DFT results

bare NiAl(110), surface Al atom (bonded to 6 Ni and 4 Al, and to Ga of the adsorbate; 0.1 Å above the adsorbate-free surface's top heavy atom) beside intact adsorbed GaEt3, coverage 1.08 per nm² by PBEsol ΔSCF on r²SCAN+rVV10 geometries (remark: its lab check passed, but had no case like this; its calibration, in a metal, may not carry over; at best metastable, as a reacted form is lower) => aluminum 2p3/2 electron binding energy below the Fermi level after calibration against a single experimental peak 72.79 eV
clean RuAl(110), Al atom (bonded to 2 C and Cl, and to 2 Ru and Al of the surface) of intact adsorbed AlMe2Cl, 1.00 nm⁻² coverage by r²SCAN ΔSCF on r²SCAN+rVV10 geometries (remark: its lab check passed, but had no case like this; its calibration, in a metal, may not carry over; at best metastable, as a reacted form is lower) => aluminum 2p3/2 electron binding energy below the Fermi level after calibration against a single experimental peak 72.94 eV
amorphous Al2O3 with 7.2 F per nm², Al atom (bonded to 2 C and Cl, and to F of the surface) of intact adsorbed AlMe2Cl, coverage 0.90 per nm² by r²SCAN ΔSCF on r²SCAN+rVV10 geometries (remark: its lab check passed, but had no case like this; one small patch, and a learned potential made the glass; the surface is metastable, as it has a lower form; its calibration, in a metal, may not carry over; a bond of the surface opens) => Al 2p3/2 core ionization energy (relative to the vacuum level of the surface with no adsorbate, calibrated using one experimental peak) 80.08 eV
pristine Al(111), surface Al atom (bonded to 3 Al, and to 2 O of the adsorbate; 0.9 Å above the adsorbate-free surface's top heavy atom) beside the adsorbed product of the step MoO2Cl2 → MoOCl2* + O*, 0.91 nm⁻² coverage by RPBE ΔSCF on r²SCAN+rVV10 geometries (remark: its lab check passed, but had no case like this; the product may have lower forms) => aluminum 2p3/2 electron binding energy below the Fermi level after calibration against a single experimental peak 73.54 eV, ΔBE(Al 2p3/2) vs. the substrate peak 0.89 eV
α-cristobalite SiO2(101) with 4.9 Q³ silanols/nm², Al atom (in AlCl3HHfO2; bonded to 2 O, and to 2 O of the surface) of the adsorbed product of the step Al-O-H* + HfCl4 → Al-O-HfCl3* + HCl (earlier: AlMe3 monomer binds at O-H and loses Me as CH4, then H2O replaces the grafted group's Me with OH, releasing CH4 (twice)), 0.61 nm⁻² coverage by r²SCAN ΔSCF on r²SCAN+rVV10 geometries (remark: its lab check passed, but had no case like this; its calibration, in a metal, may not carry over; the product may have lower forms) => Al 2p3/2 core ionization energy (relative to the vacuum level of the surface with no adsorbate, calibrated using one experimental peak) 80.24 eV
CoSi2(111) without adsorbates, its outer trilayer consisting of one Co plane between two Si planes, Al atom (in CH3Al; bonded to C, and to 3 Si and 3 Co of the surface) of reacted AlHMe2 (split into CH3Al (on Co and Si), H (on Co and Si) and CH3 (on Si)), 0.91 nm⁻² coverage by RPBE ΔSCF on r²SCAN+rVV10 geometries (remark: its lab check passed, but had no case like this; its calibration, in a metal, may not carry over; other products may be lower) => aluminum 2p3/2 electron binding energy below the Fermi level after calibration against a single experimental peak 72.69 eV
clean AlN(10-10), surface Al atom (bonded to 3 N, and to F of the adsorbate; 0.2 Å below the adsorbate-free surface's top heavy atom; one of 2 alike) beside intact adsorbed SiF4, 1.08 nm⁻² coverage by r²SCAN ΔSCF on r²SCAN+rVV10 geometries (remark: its lab check passed, but had no case like this; its calibration, in a metal, may not carry over; at best metastable, as a reacted form is lower) => Al 2p3/2 core ionization energy (relative to the vacuum level of the surface with no adsorbate, calibrated using one experimental peak) 78.45 eV
Si3N4(0001) (β phase, NH2: 6.0 nm⁻², NH: 6.0 nm⁻²), Al atom (bonded to H and 2 C, and to N of the surface) of intact adsorbed AlHMe2, 0.67 nm⁻² coverage by PBEsol ΔSCF on r²SCAN+rVV10 geometries (remark: its lab check passed, but had no case like this; its calibration, in a metal, may not carry over) => Al 2p3/2 core ionization energy (relative to the vacuum level of the surface with no adsorbate, calibrated using one experimental peak) 76.24 eV
amorphous InGaZnO4 with a surface OH density of 6.9 nm⁻², Al atom (bonded to 3 Cl, and to O of the surface) of intact adsorbed AlCl3, 0.86 nm⁻² coverage by r²SCAN ΔSCF on r²SCAN+rVV10 geometries (remark: its lab check passed, but had no case like this; one small patch, and a learned potential made the glass; the surface is metastable, as it has a lower form; its calibration, in a metal, may not carry over; a bond of the surface opens) => Al 2p3/2 core ionization energy (relative to the vacuum level of the surface with no adsorbate, calibrated using one experimental peak) 79.48 eV
0.25 ML O(hcp)/Ru(0001)-(2×2), Al atom (bonded to 3 N, and to O of the surface) of intact adsorbed Al(NMe2)3, 0.99 nm⁻² coverage by PBEsol ΔSCF on r²SCAN+rVV10 geometries (remark: its lab check passed, but had no case like this; its calibration, in a metal, may not carry over) => aluminum 2p3/2 electron binding energy below the Fermi level after calibration against a single experimental peak 72.96 eV